## Na7LiO8 (C2/m)
DFT-PBEsol results
remark: doubtful
directionally averaged hole effective mass (harmonic mean): 2.159 m₀

## Cs2AsF5 (I4mm)
MS-PBEl results
remark: doubtful
directionally averaged hole effective mass (harmonic mean): 8.653 m₀

## Rb4ZnCdPbSn (Cm)
DFT (LDA) results
remark: doubtful: the gap is so narrow that the bands may be inverted
directionally averaged hole effective mass (harmonic mean): 0.801 m₀

## CrSeI (P2_1/m), isolated sheet, 1 layer thick
DFT (r2SCAN) results
directionally averaged hole effective mass (harmonic mean): 1.225 m₀
largest local magnetic moment (spin contribution): 3.221 Bohr magnetons